Computed values

Task: estimate the PET-MAD-S 1.6 (machine-learned potential) result for SnGe6C in Pm.
Answer: formation enthalpy 0.35 eV/atom

Task: estimate the PET-OMAD-S (machine-learned potential) result for TaNb3Au2 in Amm2.
Answer: formation enthalpy -0.12 eV/atom

Q: What does PBEsol give for Ca2MgPAs in Cmc21?
A: The formation enthalpy is -1.08 eV/atom.

Q: What does HSE06 give for La2Ru4ZnGe3 in P-4m2?
A: The formation enthalpy is -0.60 eV/atom.